Q: What does RPBE give for Zr impurity at the Σ5 (310)[001] symmetric tilt grain boundary in face-centered cubic Rh (one solute atom per 0.91 nm²) (remark: only its sign in r2SCAN was checked against measurements)?
A: The Rice-Wang change in the work of separation per solute atom (negative if embrittling) (solute at its most stable site on either fracture surface) is 0.48 eV.

Q: What does PBEsol give for Os at the Cu(111)/β-Si3N4(0001) coincidence interface (one solute atom per 0.50 nm², matched at 9:1 surface cells, rotated by 0°, Si3N4 strained by -0.3% and -0.3%) (remark: the same calculation in r2SCAN missed its lab check; an idealized interface, with no sites tried inside the Si3N4; the conductor would break within itself first; the fracture surfaces are metastable; includes a transfer of charge that parted faces wouldn't have)?
A: The Rice-Wang change in the work of separation per solute atom (negative if embrittling) (solute on the Si3N4 fracture surface) is 1.47 eV.

Q: What does PBEsol give for Ru substituting for Al at the coincidence interface of Al3Sc(111) with Ru(0001) (one solute atom per 0.87 nm², matched at 3:13 surface cells, rotated by 16.1°, Ru strained by 2.7% and 2.7%) (remark: the same calculation in r2SCAN missed its lab check; an idealized interface, with no sites tried inside the Ru; the conductor would break within itself first)?
A: The Rice-Wang change in the work of separation per solute atom (negative if embrittling) (solute on the Al3Sc fracture surface) is 0.36 eV.

Q: What does PBEsol give for MnP-type NiSi with Ru substituted on Ni sites at the (101) twin boundary (one solute atom per 1.01 nm²) (remark: not checked against measurements; the fracture surfaces are metastable)?
A: The Rice-Wang change in the work of separation per solute atom (negative if embrittling) (solute at its most stable site on either fracture surface) is -0.44 eV.